| Crystal | Space group | Theory | Remark | Formation enthalpy [eV atom⁻¹] |
|---|---|---|---|---|
| Pb₂RuNbO₆ | P4/mbm | GGA-PBEsol | doubtful: it includes the strain energy of another functional's geometry | -1.69 |